[ωB97M-V//ωB97X-D3(BJ)] gas-phase formation of BH2Cl and AlH2Cl from BHCl2 and AlH3 via ligand exchange (remark: not checked against measurements): enthalpy change from reactants to products at 298 K = -73.5 kJ mol⁻¹, ΔG_rxn (100 °C, 1 bar) = -78.0 kJ mol⁻¹, ΔG_rxn (200 °C, 1 bar) = -79.2 kJ mol⁻¹, ΔG_rxn (300 °C, 1 bar) = -80.3 kJ mol⁻¹, ΔG_rxn (400 °C, 1 bar) = -81.4 kJ mol⁻¹
[LDA + Kubo-Greenwood on PBEsol geometries] Ru45Al30C25 with an amorphous structure, melt-quenched, atoms at rest (remark: the same calculation in r2SCAN missed its lab check on glasses; some light atoms bonded to each other; a learned potential made the glass): electrical resistivity in the T → 0 limit = 262 μΩ·cm
[r2SCAN+rVV10] amorphous Si3N4 with 4.3 NH2/nm² and 4.3 NH/nm², band of the C-H stretch of CH3 bonded to N (the highest in wavenumber of 3 such; 2 modes per cell) at the reacting site after the step N-H* + Hf(NMe2)4 → N-Hf(NMe2)3* + HNMe2, 1.2 nm² cell (remark: not checked against measurements; one small patch, and a learned potential made the glass; the product may have lower forms): integrated IR absorption intensity per cell, polarised along the surface normal = 15 km/mol
[rev-vdW-DF2//r2SCAN+rVV10] hydroxylated monoclinic HfO2(-111) with 2.3 terminal and 2.3 bridging OH/nm², reaction O-H* + Fe(iPr-amd)2 → O-Fe(iPr-amd)* + HiPr-amd (first ligand exchange; iPr-amd = N,N'-diisopropylacetamidinato), 1.31 nm² cell (remark: r2SCAN+rVV10 missed its lab check on barriers; crowded by its periodic images): barrier height referenced to the adsorbed state = 0.49 eV, transition-state energy relative to the separated reactants = -0.77 eV, E_a,rev (from adsorbed products) = 0.89 eV
[r2SCAN ΔSCF] amorphous indium gallium zinc oxide with an atomic ratio of In:Ga:Zn = 10:1:1, In atom (with a share of the trapped electrons; neighbours O at 2.14, 2.15, 2.17 and 2.30 Å; nearest metal In at 3.00 Å; 1.72 Å from the defect) at an O vacancy (charge 0; the missing O was bonded to 4 In; nearest metals In at 1.7 Å, In at 2.0 Å, In at 2.5 Å, In at 2.9 Å and Zn at 3.7 Å) (remark: not checked against measurements; a learned potential made the glass): ΔBE(In 3d) relative to the In mean in the defect-free film = -0.13 eV
[RPBE] one Al adatom on strained Au(111) (ε_xx = ε_yy = +1.5%) (remark: the same calculation in r2SCAN+rVV10 missed its lab check on metal adatoms; the adatom is metastable, as it's lower once it enters or rearranges the surface): atomic adsorption energy with respect to the isolated atom (negative means binding) = -3.069 eV
[ωB97M-V without VV10//ωB97X-D3(BJ)] gaseous Zr(SiH3)(NMe2)3, name: tris(dimethylamido)(silyl)zirconium: μ = 4.11 D
[rev-vdW-DF2] Ni(CH2CHCH)* dissociation to Ni* + CH2CHCH* over Al-terminated Ni2Al3(10-11) (remark: this method missed its lab check): reaction barrier measured from the adsorbed reactant = 0.52 eV